1. copper [#225], (111) cleavage through a layer of interstitial N, 4.52 N atoms/nm² (1 per 4 primitive surface cells), charge-neutral supercell, cleaved between atomic layers 2.06 Å apart: r²SCAN+rVV10 on r²SCAN geometries (remark: not checked against measurements) change in the relaxed work of separation per N atom (its segregation energy from the crystal to the new surface, negative if it embrittles) -0.69 eV, relative change in the relaxed work of separation (from the pure crystal's) -13.4 %, relaxed work of separation (both faces together) 3.23 J/m²
2. silicon [#227], (111) cleavage through a layer of interstitial N, 1.95 N atoms/nm² (1 per 4 primitive surface cells), charge-neutral supercell, cleaved between atomic layers 2.36 Å apart: HSE06 on r²SCAN geometries (remark: not checked against measurements; may depend on the slab's thickness; less certain, as the guest may lift the face's reconstruction) change in the relaxed work of separation per N atom (its segregation energy from the crystal to the new surface, negative if it embrittles) -1.61 eV, relative change in the relaxed work of separation (from the pure crystal's) -16.4 %, relaxed work of separation (both faces together) 2.56 J/m²